We ran r²SCAN on rhombohedral Ga2InBP4 in R3m and found that its formation energy is -0.2 eV per atom. When VW3Se5Te3 in P3m1 is calculated with PET-OMat-S (machine-learned potential) (remark: doubtful: it includes the strain energy of another functional's geometry), the formation energy is -0.2 eV per atom. When Cr2S3Se in P3m1 is calculated with vdW-DF-cx (remark: doubtful: it includes the strain energy of another functional's geometry), the formation energy is -0.8 eV per atom. We ran GGA-PBEsol on orthorhombic ZnCaBaP2 in Cmc2_1 and found that its formation energy is -1.0 eV per atom. We ran GGA-PBEsol on monoclinic InAgCoSb in P2/m and found that its formation energy is 0.1 eV per atom. We ran r²SCAN+D4 on rhombohedral Zn2Mg2STe3 in R3m (remark: doubtful: it includes the strain energy of another functional's geometry) and found that its formation energy is -0.8 eV per atom. When GdGa2Sb in P4/mmm is calculated with r²SCAN, the formation energy is -0.5 eV per atom. We ran LDA on PdNi3Au3In5 in P3m1 and found that its formation energy is -0.1 eV per atom. When Ta3W2Ru in Cmmm is calculated with GGA-PBEsol, the formation energy is -0.2 eV per atom. When tetragonal Cd3SeTe2 in I-4m2 is calculated with LDA, the formation energy is -0.3 eV per atom. When hexagonal Ag3Ca3As2Sb in P-62m is calculated with WC (remark: doubtful: it includes the strain energy of another functional's geometry), the formation energy is -0.8 eV per atom. We ran PET-OMAD-S (machine-learned potential) on trigonal AlGa5N4Sb2 in P3m1 and found that its formation energy is -0.4 eV per atom. When rhombohedral Zn5Pb2SeTe6 in R3m is calculated with GGA-PBEsol, the formation energy is -0.2 eV per atom. We ran r²SCAN on rhombohedral Cd2Pb3S3Te2 in R3m and found that its formation energy is -0.6 eV per atom. We ran LAK on tetragonal Ni2CoTi in P4/mmm (remark: doubtful: it includes the strain energy of another functional's geometry) and found that its formation energy is -0.2 eV per atom. We ran SevenNet-0 (machine-learned potential) on orthorhombic HgSr2PAs in Cmc2_1 (remark: doubtful: it relaxed to a cell whose proportions differ from the given one's by over 8%) and found that its formation energy is -0.8 eV per atom.